{"compound": "Sn₂PbSi", "space_group": "P-6m2", "system": "-1% uniaxial strain along [0001]", "method": "HSE06", "cell volume per atom [Å3/atom]": 32}
{"compound": "Pd₂Sn₃", "space_group": "P-3m1", "method": "HSE06", "cell volume per atom [Å3/atom]": 21}
{"compound": "Co₂SbAsS₂", "space_group": "P2₁", "method": "HSE06", "cell volume per atom [Å3/atom]": 15}
{"compound": "PbSi₃Ge₄", "space_group": "P3m1", "method": "r2SCAN", "cell volume per atom [Å3/atom]": 24}
{"compound": "Ta₂Pb", "space_group": "I4/mmm", "method": "PBEsol", "cell volume per atom [Å3/atom]": 19}
{"compound": "YHBr₂", "space_group": "P6₃/mmc", "method": "PET-MAD-S 1.6+D3(BJ) (machine-learned potential)", "cell volume per atom [Å3/atom]": 22}
{"compound": "Ir₂SbAsSe₂", "space_group": "P2₁", "system": "-1.5% uniaxial strain along [001]", "method": "PBEsol", "cell volume per atom [Å3/atom]": 18}
{"compound": "TiCo₂Pt", "space_group": "P4/mmm", "method": "mBEEF", "remark": "doubtful", "cell volume per atom [Å3/atom]": 13}
{"compound": "Sn₂PbSiO₈", "space_group": "C2/m", "method": "r2SCAN+rVV10", "cell volume per atom [Å3/atom]": 11}
{"compound": "Nb2PtS4Se2", "space_group": "P3m1", "method": "r2SCAN+D3(BJ)", "cell volume per atom [Å3/atom]": 20}
{"compound": "ordered InAs₀.₇₅Sb₀.₂₅", "space_group": "P-4m2", "method": "PET-OMAD-S (machine-learned potential)", "cell volume per atom [Å3/atom]": 30}
{"compound": "CaN₂Cl₂", "space_group": "C2/m", "system": "+0.8% biaxial strain in the (001) plane", "method": "HSE06+D3", "cell volume per atom [Å3/atom]": 27}